Calculated properties

crystal, system, functional, remark, "segregation energy, E(Ti at this site) − E(Ti at film center) [eV per Ti]"
a free-standing (001) film of 6 cation layers cut from antipolar orthorhombic (Pbca) HfO2, "indexed on a 10.0 × 5.2 × 5.0 Å cell, bare, doped with 1 Ti for Hf per 52 Å² cell, dopants in the outermost cation layer", PBEsol on r2SCAN+rVV10 geometries, the same calculation in r2SCAN+rVV10 missed its lab check, -0.982